Crystal & Space group & System & Method & Result \\
\hline
Rb$_3$NpO$_4$(OH)$_2$·H$_2$O(001) & P2$_1$/c & terminated by Rb over O, from the bulk band edges & r2SCAN & IP 4.9 eV \\
In$_5$Bi$_3$S$_{12}$ & C2/m & manganese on the indium site, atomic position 4i: 0.4, 0, 0.01 & HSE06 & (5+/4+) defect level above the top of the valence band 0.47 eV; (5+/4+) defect level below the bottom of the conduction band 1.62 eV; (4+/3+) defect level above the top of the valence band 0.55 eV; (4+/3+) defect level below the bottom of the conduction band 1.53 eV \\
O-form phosphorus pentoxide(010) & - & terminated by O over P, from the bulk band edges & HSE06 & EA 5.1 eV \\
benitoite-type BaSi$_4$O$_9$ & - & iron on the silicon site, position 2c, fractional coordinates 1/3, 2/3, 0, growth conditions minimizing the defect's E$_f$ & r2SCAN with HSE06 band edges & charge-state +1 formation energy (E$_F$ at the VB maximum) -0.02 eV; charge-state 0 formation energy (E$_F$ at the VB maximum) 1.37 eV; charge-state -1 formation energy (E$_F$ at the VB maximum) 3.67 eV; charge-state -2 formation energy (E$_F$ at the VB maximum) 9.37 eV \\
AlPt$_2$(100) & Pnma & terminated by Al over Pt & r2SCAN & electron work function 4.8 eV \\
Cd$_2$GeP$_4$(001) & Pnma & terminated by 2 P over 2 Cd, from the bulk band edges & r2SCAN & IP 4.9 eV \\
skutterudite Co$_2$Ge$_3$S$_3$(10-11) & R-3 & terminated by Ge$_2$S$_2$ over GeS$_2$, from the bulk band edges & HSE06 & EA 3.9 eV \\
Ag2GeO3 & P212121 & (011) surface, ending in Ag over half a plane of Ag and O, from the bulk band edges & r2SCAN & IP 4.8 eV \\